Computed values

| Formula | Symmetry | Case | Functional | Result |
|---|---|---|---|---|
| GaInO₄Zn | Cmcm, #63 | (010) facet, outermost layer 2 O, subsurface ZnGa, from the bulk band edges | r2SCAN meta-GGA | valence band maximum below the vacuum level 8.23 eV |
| Ag₂CuN₄O₁₂ | P1̄, #2 | (011) facet, outermost layer 2 O, subsurface O, from the bulk band edges | r2SCAN meta-GGA | EA 5.29 eV |